With r2SCAN+rVV10, we obtain for Ba₂I₂O₂Zn [C2/m, monoclinic] a volume of 27 Å³/atom.